When the reaction Ni(CH2CHCH2)(Cp)* → Ni(cyclo[CCHCHCHCH])(CH2CHCH2)* + H* on Ni-terminated δ-Ni2Si(100) (axes b < a < c) precovered with 2.9 N(CH3)2 per nm² (1.05 nm² cell) is calculated with RPBE//rev-vdW-DF2 (remark: the layer rearranges into a higher form than its reference, and a lower one may exist; an adsorbate's ring lies on the surface, and has nearly left its metal; the reactant is unbound in this method, so this means little), the activation barrier from the adsorbed reactant is 0.45 eV.

When the reaction NiCp(NO)* → Ni(NO)* + (Cp)* on Ni/Si-terminated NiSi(111) precovered with 4.3 I per nm² (1.16 nm² cell) is calculated with optB88-vdW//rev-vdW-DF2 (remark: the same calculation in rev-vdW-DF2 missed its lab check on clean surfaces' barriers; the layer rearranges into a higher form than its reference, and a lower one may exist; the saddle has no imaginary mode on a rigid slab; DFT didn't follow the whole path; the saddle is mainly another motion than the bond's breaking; further bonds break past the saddle), the activation barrier from the adsorbed reactant is 1.68 eV.

We ran RPBE//rev-vdW-DF2 on the reaction Ni(tmeda)Cl2* → NiCl2* + tmeda* on Al/Ni-terminated NiAl(110) precovered with 3.0 CH3CH(CH2)CH3 per nm² (1.64 nm² cell, tmeda: tetramethylethylenediamine) (remark: the path may rise further; only an estimate, as no saddle converged; may be bound too weakly, as this method favours another spin; the reactant is unbound in this method, so this means little) and found that its activation barrier from the adsorbed reactant is 1.28 eV.

When the reaction Ir(CH2CHCH2)(CO)3* → Ir(CH2CCH2)(CO)3* + H* on Ir(111) precovered with 5.6 NH per nm² (1.61 nm² cell) is calculated with RPBE//rev-vdW-DF2 (remark: a bond is so stretched that an adsorbate may be little more than its pieces; a ligand is bound by another atom than usual; the layer rearranges into a higher form than its reference, and a lower one may exist; an adsorbed state may be short-lived; the layer has a lower arrangement that the search missed; the search may have missed a lower arrangement of the layer), the activation barrier from the adsorbed reactant is 0.49 eV.